When substitutional tin on the hafnium site (Sn_Hf) in baddeleyite-type hafnium(IV) oxide (net spin 1 μB at charge +1 and 0 μB at charge 0) is calculated with DD-r2SCAN (remark: from an extrapolated curve; such values missed their lab check), the reorganization energy in charge state +1, from the optimized geometry of charge state 0 is 1.17 eV and the S (q = +1, from the q = 0 geometry) is 37.